DFT results

Compound & Symmetry & System & Method & Remark & Result \\
\hline
wurtzite AlN & P63mc & C on N's site next to Si on Al's site, in its lowest form at each charge & HSE06 & not checked against measurements & minimum principal component of the elastic dipole tensor, charge state +1, Fermi level at the valence band maximum (positive for expansion) -1.9 eV; second-largest principal value of the elastic dipole tensor Pij at q = +1 with the Fermi level at the valence band edge (positive sign for expansion) -1.4 eV; highest principal component of the elastic dipole tensor, P_max (charge state +1, Fermi level at the valence band maximum, positive for expansion of the host) 4.5 eV \\
hexagonal GaN & - & ruthenium in an interstitial position, lowest-energy structure on the migration pathway & HSE06 & not checked against measurements & minimum principal component of the elastic dipole tensor, charge state +2, Fermi level at the valence band maximum (positive for expansion) 7.9 eV; second-largest principal value of the elastic dipole tensor Pij at q = +2 with the Fermi level at the valence band edge (positive sign for expansion) 20.7 eV; highest principal component of the elastic dipole tensor, P_max (charge state +2, Fermi level at the valence band maximum, positive for expansion of the host) 20.7 eV \\
3C-SiC & F-43m & Zn on Si's site, in its lowest form at each charge & DD-r²SCAN & not checked against measurements & P_min (q = 0), lowest principal value of the elastic dipole tensor Pij (P > 0 for expansion) 5.1 eV; median of the three elastic dipole tensor eigenvalues for the defect with charge 0 (positive when the crystal tends to expand) 5.2 eV; highest principal component of the elastic dipole tensor, P_max (charge state 0, positive for expansion of the host) 12.3 eV \\
monoclinic HfO2 & P21/c & interstitial Si, in the lowest form on its migration path & r2SCAN & not checked against measurements & minimum principal component of the elastic dipole tensor, charge state +4, Fermi level at the valence band maximum (positive for expansion) 0.2 eV; second-largest principal value of the elastic dipole tensor Pij at q = +4 with the Fermi level at the valence band edge (positive sign for expansion) 10.6 eV; highest principal component of the elastic dipole tensor, P_max (charge state +4, Fermi level at the valence band maximum, positive for expansion of the host) 23.5 eV \\
C & Fd-3m & interstitial C, in its lowest form at each charge & r2SCAN & the spin is unsure & P_min (q = 0), lowest principal value of the elastic dipole tensor Pij (P > 0 for expansion) 15.9 eV; median of the three elastic dipole tensor eigenvalues for the defect with charge 0 (positive when the crystal tends to expand) 15.9 eV; highest principal component of the elastic dipole tensor, P_max (charge state 0, positive for expansion of the host) 59.7 eV \\
alpha-Al2O3 & - & oxygen monovacancy, energetically preferred configuration in each charge state & r2SCAN & the supercell may bias an open shell's anisotropy; not checked against measurements & minimum principal component of the elastic dipole tensor, charge state +1, Fermi level at the valence band maximum (positive for expansion) -2.4 eV; second-largest principal value of the elastic dipole tensor Pij at q = +1 with the Fermi level at the valence band edge (positive sign for expansion) -0.7 eV; highest principal component of the elastic dipole tensor, P_max (charge state +1, Fermi level at the valence band maximum, positive for expansion of the host) 6.6 eV \\
wurtzite BeO & P63mc & interstitial F, in the lowest form on its migration path & PBEsol & a rival form or path lies close; not checked against measurements & minimum principal component of the elastic dipole tensor, charge state -1, Fermi level at the valence band maximum (positive for expansion) 15.6 eV; second-largest principal value of the elastic dipole tensor Pij at q = -1 with the Fermi level at the valence band edge (positive sign for expansion) 19.1 eV; highest principal component of the elastic dipole tensor, P_max (charge state -1, Fermi level at the valence band maximum, positive for expansion of the host) 19.1 eV \\
quartz-type GeO2 & - & lithium in an interstitial position, lowest-energy structure on the migration pathway & PBEsol & not checked against measurements & minimum principal component of the elastic dipole tensor, charge state +1, Fermi level at the valence band maximum (positive for expansion) 1.4 eV; second-largest principal value of the elastic dipole tensor Pij at q = +1 with the Fermi level at the valence band edge (positive sign for expansion) 1.8 eV; highest principal component of the elastic dipole tensor, P_max (charge state +1, Fermi level at the valence band maximum, positive for expansion of the host) 2.2 eV \\